Ag2 La1 Sn2 Sr1 (#164), in the SrLaAg$_{2}$Ge$_{2}$ lattice by vdW-DF-cx (remark: doubtful: it relaxed to a cell whose proportions differ from the given one's by over 8%) -> near-Fermi-level density of states (DOS, window half-width ≈ 0.2 eV) 0.510 states/eV per atom
C3 Mo2 Ti1 Zr3 (#156) by optPBE-vdW -> near-Fermi-level density of states (DOS, window half-width ≈ 0.2 eV) 1.065 states/eV per atom
Cd1 Se4 Sn4 Te1 (#44), in the CdZn$_{4}$Se$_{4}$Te lattice by HSE06 hybrid DFT -> near-Fermi-level density of states (DOS, window half-width ≈ 0.2 eV) 0.349 states/eV per atom
Al1 Ru1 Ta2 (#71) by DFT (PBEsol) -> near-Fermi-level density of states (DOS, window half-width ≈ 0.2 eV) 0.671 states/eV per atom, average band velocity magnitude at E$_{F}$ 3.895 10⁵ m/s, isotropic shear modulus μ (Hill approximation) 98.76 GPa, isotropic Young's modulus in the Voigt–Reuss–Hill (VRH) scheme 256.0 GPa, Drude plasma energy ħω_p averaged over directions 4.670 eV, ρ$_{0λ}$ averaged over transport directions 10.35 10⁻¹⁶ Ω m²
Al7 Ba2 Mg1 (#115) by revTPSS (remark: doubtful) -> near-Fermi-level density of states (DOS, window half-width ≈ 0.2 eV) 0.280 states/eV per atom
Cu1 Ni2 Ta4 (#65) by SOGGA -> near-Fermi-level density of states (DOS, window half-width ≈ 0.2 eV) 0.942 states/eV per atom
CmPd$_{2}$ (#227) by DFT (PBEsol) (remark: not the ground state) -> near-Fermi-level density of states (DOS, window half-width ≈ 0.2 eV) 0.421 states/eV per atom, isotropic shear modulus μ (Hill approximation) 48.57 GPa, isotropic Young's modulus in the Voigt–Reuss–Hill (VRH) scheme 130.3 GPa, C$_{11}$ 179.4 GPa, C$_{12}$ 116.3 GPa, C$_{44}$ 64.90 GPa
Au1 Cu1 Pd2 Sc2 (#38) by r2SCAN meta-GGA -> near-Fermi-level density of states (DOS, window half-width ≈ 0.2 eV) 0.562 states/eV per atom
MoBiAs (C2/m) by HSE06 hybrid DFT -> near-Fermi-level density of states (DOS, window half-width ≈ 0.2 eV) 0.528 states/eV per atom
WRu2Ga (P4/mmm) by vdW-DF3-opt1 -> near-Fermi-level density of states (DOS, window half-width ≈ 0.2 eV) 0.612 states/eV per atom, average band velocity magnitude at E$_{F}$ 4.856 10⁵ m/s
Hg1 W8 (#139), in the Ta$_{8}$Hg lattice by r2SCAN meta-GGA -> near-Fermi-level density of states (DOS, window half-width ≈ 0.2 eV) 0.792 states/eV per atom
Au4 Cu1 In1 (#12) by SOGGA -> near-Fermi-level density of states (DOS, window half-width ≈ 0.2 eV) 0.308 states/eV per atom